First-principles data

1. MoZrSe4, two-dimensional structure, uniaxially strained in-plane by +2%, normal to a shortest lattice vector, remaining dimensions unchanged: DFT (PBE) density of states N(E) averaged over approximately EF ± 0.2 eV 0.534 states/eV per atom
2. NiCoRuSi6 (P3m1), +1.5% (0001) biaxial strain, out-of-plane dimension fixed: DFT-LDA density of states N(E) averaged over approximately EF ± 0.2 eV 0.354 states/eV per atom
3. MoW2Ta (P2/m), +1% [010] uniaxial strain: DFT (PBE) density of states N(E) averaged over approximately EF ± 0.2 eV 0.381 states/eV per atom, avg. Fermi velocity vF 7.481 10⁵ m/s, strain energy Es 1.435 meV atom⁻¹, stress along the uniaxial loading direction (positive for tension) 2.925 GPa
4. Ag3Ta (Pm-3m), +3% [111] uniaxial strain, lateral dimensions fixed: rev-vdW-DF2 density of states N(E) averaged over approximately EF ± 0.2 eV 1.936 states/eV per atom
5. Mn3Co3GaGe (P4mm), -1% uniaxial strain along [001]: DFT (PBEsol) density of states N(E) averaged over approximately EF ± 0.2 eV 0.875 states/eV per atom, DOS spin polarization near EF 6.48 %, maximum spin magnetic moment on a single atom 2.236 Bohr magnetons, strain energy Es 0.144 meV atom⁻¹, stress along the uniaxial loading direction (positive for tension) -0.337 GPa
6. VTa2N3 (P-62m): DFT (PBE) (remark: doubtful) density of states N(E) averaged over approximately EF ± 0.2 eV 0.210 states/eV per atom
7. Zr3C2 (P6_3/mmc): r2SCAN meta-GGA density of states N(E) averaged over approximately EF ± 0.2 eV 0.230 states/eV per atom
8. rock-salt SnSb, (001) plane strained biaxially by +0.8%: DFT (PBEsol) density of states N(E) averaged over approximately EF ± 0.2 eV 0.456 states/eV per atom, avg. Fermi velocity vF 13.40 10⁵ m/s, strain energy Es 1.758 meV atom⁻¹, ⟨σ∥⟩ (tension positive) 1.204 GPa
9. hcp Ru: rev-vdW-DF2 density of states N(E) averaged over approximately EF ± 0.2 eV 0.828 states/eV per atom, avg. Fermi velocity vF 6.429 10⁵ m/s
10. WVN2 (Amm2), -1.5% [001] uniaxial strain: DFT (PBE) density of states N(E) averaged over approximately EF ± 0.2 eV 0.474 states/eV per atom
11. LiBi (P4/mmm): optB88-vdW (remark: doubtful) density of states N(E) averaged over approximately EF ± 0.2 eV 0.347 states/eV per atom
12. LiAuTaBr6 (R3), on the lattice of LiAuTaCl6: DFT-LDA density of states N(E) averaged over approximately EF ± 0.2 eV 0.597 states/eV per atom
13. ReWO6 (P4/mmm), +3% [001] uniaxial strain, lateral dimensions fixed: AM05 density of states N(E) averaged over approximately EF ± 0.2 eV 0.168 states/eV per atom, strain energy Es 22.97 meV atom⁻¹, stress along the uniaxial loading direction (positive for tension) 17.05 GPa
14. D022 Ni3V (I4/mmm): DFT (PBEsol) density of states N(E) averaged over approximately EF ± 0.2 eV 0.690 states/eV per atom, avg. Fermi velocity vF 2.637 10⁵ m/s
15. Ge2SbGaTe5 (P3m1), (0001) plane strained biaxially by -1.6%: DFT (PBE) density of states N(E) averaged over approximately EF ± 0.2 eV 0.320 states/eV per atom
16. Zr4C3N (R-3m), cell parameters taken from Ti4C3N: DFT (PBE) density of states N(E) averaged over approximately EF ± 0.2 eV 0.162 states/eV per atom
17. WSnS4 (P2/m): rev-vdW-DF2 density of states N(E) averaged over approximately EF ± 0.2 eV 0.272 states/eV per atom
18. CoPt3Si4 (Pm), +1.5% shear strain between [010] and [001]: DFT (PBE) density of states N(E) averaged over approximately EF ± 0.2 eV 0.289 states/eV per atom, strain energy Es 1.066 meV atom⁻¹, σ_shear 1.557 GPa
19. ordered GaAs0.5Sb0.5 (R3m), cell parameters taken from In2AsSb: revTPSS (remark: doubtful) density of states N(E) averaged over approximately EF ± 0.2 eV 0.044 states/eV per atom
20. Al2NiRh (P4/mmm), (001) plane strained biaxially by -2.4%: DFT (PBE) density of states N(E) averaged over approximately EF ± 0.2 eV 0.375 states/eV per atom, avg. Fermi velocity vF 5.234 10⁵ m/s
21. Pb3CoS4 (Cmmm): r2SCAN meta-GGA (remark: not the ground state) density of states N(E) averaged over approximately EF ± 0.2 eV 0.177 states/eV per atom, DOS spin polarization near EF -67.74 %, maximum spin magnetic moment on a single atom 2.390 Bohr magnetons
22. Ag3Cu3In2 (Pmm2): DFT (PBE) density of states N(E) averaged over approximately EF ± 0.2 eV 0.337 states/eV per atom
23. white tin (Sn), +3% (001) biaxial strain, out-of-plane dimension fixed: TPSS density of states N(E) averaged over approximately EF ± 0.2 eV 0.519 states/eV per atom, avg. Fermi velocity vF 12.34 10⁵ m/s, strain energy Es 17.74 meV atom⁻¹, ⟨σ∥⟩ (tension positive) 3.133 GPa
24. In2Zn (I4/mcm), +1.6% [001] uniaxial strain: DFT (PBE) density of states N(E) averaged over approximately EF ± 0.2 eV 0.396 states/eV per atom, strain energy Es 0.773 meV atom⁻¹, stress along the uniaxial loading direction (positive for tension) 0.928 GPa
25. NbTiSr2O6 (P4/mmm), +3% (001) biaxial strain, out-of-plane dimension fixed: DFT-LDA density of states N(E) averaged over approximately EF ± 0.2 eV 0.230 states/eV per atom
26. ZrWC2 (R-3m): DFT-LDA density of states N(E) averaged over approximately EF ± 0.2 eV 0.283 states/eV per atom, avg. Fermi velocity vF 6.082 10⁵ m/s
27. Cd2AsI (P-6m2): DFT (PBEsol) density of states N(E) averaged over approximately EF ± 0.2 eV 0.248 states/eV per atom, avg. Fermi velocity vF 5.181 10⁵ m/s
28. VTiO4 (Cmmm): BLYP density of states N(E) averaged over approximately EF ± 0.2 eV 0.495 states/eV per atom, DOS spin polarization near EF 99.84 %, maximum spin magnetic moment on a single atom 0.948 Bohr magnetons
29. CrMoW2N4 (P-3m1), -1% [0001] uniaxial strain: vdW-DF-cx (remark: doubtful: the average over energy may be far from the value at the Fermi level itself, and can even change the other way) density of states N(E) averaged over approximately EF ± 0.2 eV 0.460 states/eV per atom
30. MoNbS4, two-dimensional structure, ε_biax = -2% in plane: GFN1-xTB (tight binding) density of states N(E) averaged over approximately EF ± 0.2 eV 0.746 states/eV per atom, strain energy Es 7.061 meV atom⁻¹, average in-plane stress (tensile positive) -2.032 N/m
31. GeSb2Te4 (R-3m), (0001) plane strained biaxially by +1%: DFT-LDA (remark: doubtful) density of states N(E) averaged over approximately EF ± 0.2 eV 0.350 states/eV per atom
32. Pb2Os3Y (P6/mmm), at a pressure of 3 GPa: DFT (PBE) density of states N(E) averaged over approximately EF ± 0.2 eV 1.415 states/eV per atom